Calculated properties

PET-OMat-S (machine-learned potential) predicts that AlGaTe5 (space group I-4) has an enthalpy of formation of -0.29 eV/atom.
HSE predicts that Ta-site Hf (site 2 of 2) in Ta2LuLaO8 (space group P2) (substituted fraction x = 1/4) has a calculated largest gap near EF of 4.305 eV, a calculated gap between the highest occupied and lowest unoccupied levels of 0.787 eV, a net spin magnetic moment per cell of 1 μB and a largest local spin magnetic moment μ_spin of 0.396 μB.
GGA-PBEsol predicts that ZnCo3 (space group R-3m) has a calculated bandgap of 0.00 eV.
SCAN+rVV10 predicts that a neutral Cu monovacancy in Sn3CuAu2 (space group P312) (36 atoms/cell) has a DOS within ~0.4 eV of EF of 0.368 states/eV per atom.
r2SCAN+D3(BJ) predicts that Cl substituting for S (site 6 of 7) in TiMo3S7Se (space group Pm) (1 in 28) has a lattice constant a of 5.609 angstrom, a b-axis lattice constant of 3.212 angstrom, a cell length c of 12.30 angstrom, an average bond length at the dopant site (3 nearest neighbors) of 2.489 angstrom and a volumetric strain based on volume per atom of 0.334 %.
HSE gives S-site As (site 2 of 3) in AlPS3Se (space group P1) (substituted fraction x = 1/18) an energy of substitution of 1.89 eV.
r²SCAN gives W3Ta2C5 (space group Amm2) a lattice constant a of 2.847 angstrom, a b-axis lattice constant of 14.81 angstrom and a cell length c of 5.131 angstrom.
HSE predicts that the (11-20) Mo3W2Nb4 surface (space group P-3m1) (9.0 Å thin film) has a DOS within ~0.2 eV of EF of 0.606 states/eV per atom.
rVV10 predicts that HfP2O6F2 (space group P-3m1) has a lowest zone-center optical phonon frequency (negative if imaginary) of 20.21 cm-1.
r²SCAN gives the neutral Ag self-interstitial in AgRuF6 (space group R-3) (32 atoms/cell) a displacement d_max of the most displaced host atom of 0.581 angstrom.
r²SCAN gives the (100) Rb2N3I surface (space group P4/mbm) (6.2 Å thin film) a calculated bandgap of 4.51 eV.
GGA-PBEsol predicts that AlGa2As3 (space group P31m) has an enthalpy of formation of -0.35 eV/atom.
GGA-PBEsol gives C substituting for N (site 1 of 2) in ε-Fe2N (space group P-31m) (1 in 9) a DOS within ~0.4 eV of EF of 0.995 states/eV per atom, a spin polarization near EF of -48.46 %, a net spin magnetic moment per cell of 24.65 μB and a largest local spin magnetic moment μ_spin of 1.452 μB.
r2SCAN+SOC gives SnCuPt4 (space group C2/m) a calculated bandgap of 0.00 eV.
v2-sregTM predicts that the (101) surface of MoCr8 (space group I4/mmm) (5.4 Å film) has a calculated bandgap of 0.00 eV.
r2SCAN+D3(BJ) predicts that Sn2S2SeTe (space group Pm) has a mean atomic volume of 26.2 Å^3/atom.
GGA-PBEsol gives the (11-20) PdCeP surface (space group P6_3/mmc) (4.1 Å thin film) a calculated bandgap of 0.00 eV.
HSE predicts that the (100) Cd2OSe surface (space group Cmc2_1) (5.6 Å thin film) has an ionisation energy of 5.80 eV.
LDA gives Np-site Ca in neptunium disilicide (space group C2/c) (substituted fraction x = 1/8) (remark: doubtful: it includes the strain energy of another functional's geometry) an energy of substitution of -0.70 eV.
GGA-PBEsol predicts that Ni-site Sb in Cr3Si-type NiV3 (x_Sb = 12.5%) has a DOS within ~0.4 eV of EF of 1.282 states/eV per atom.
HSE gives Sn5Co2Lu4 (space group C2/m) a mean atomic volume of 22.2 Å^3/atom.
mBEEF gives a neutral Al monovacancy (site 2 of 2) in AlGa2P3 (space group Pm) (24-atom simulation cell, with respect to the elemental phases) (remark: doubtful: it includes the strain energy of another functional's geometry) a formation energy E_f of 5.42 eV.
optB88-vdW gives a sheet of TiSn2Pt2Se10 an ionisation energy of 5.77 eV.
GGA-PBEsol gives the (100) SnAu2SrS4 surface (space group I222) (6.5 Å thin film) a surface energy γ of 0.36 J/m2.
GGA-PBEsol predicts that a neutral La-on-Ca antisite in CaLaAsSe (space group R3m) (28-atom cell, from the pure elements) has a formation energy E_f of -0.47 eV.
GGA-PBEsol predicts that a neutral In-on-Nb antisite in In2CuNb (space group P4/mmm) (32 atoms/cell) has a DOS within ~0.4 eV of EF of 0.390 states/eV per atom.
PET-OMat-S (machine-learned potential) predicts that a neutral O vacancy in ZnO (space group Pm-3n) (24-atom cell, Zn-rich) has a formation energy E_f of 1.02 eV.
MEAM (force field) gives Fe2Al (space group P-3m1) a lowest zone-center optical phonon frequency (negative if imaginary) of 130.5 cm-1.
HSE predicts that P-site Te (6-fold site) in Mo2P3 (space group P-6m2) (substituted fraction x = 1/21) has a DOS within ~0.4 eV of EF of 0.224 states/eV per atom.
r²SCAN gives Zn2Hg3Te5 (space group Cm) a lattice constant a of 7.817 angstrom, a b-axis lattice constant of 4.514 angstrom and a cell length c of 18.67 angstrom.
r²SCAN gives Al8Ag (space group I4/mmm) a DOS within ~0.2 eV of EF of 0.307 states/eV per atom.
GAM gives the (10-11) TaSc6O12 surface (space group R-3) (11.8 Å thin film) a DOS within ~0.2 eV of EF of 0.499 states/eV per atom.